DFT results

Within HISS, a Si dangling bond back-bonded to three Si atoms near the Al₂O₃/Si(001) interface (0.5 Å into the Si from interface 2, the lower (001) face of Si against Al2O3, total charge 0, reaction: Si• + NH3 → Si-NH2 + H) (remark: one path at one site in one model; the bonds that change differ from those named; not checked against measurements) is found to have an apparent reaction barrier measured from the isolated neutral dangling bond and gaseous NH₃ of 0.85 eV.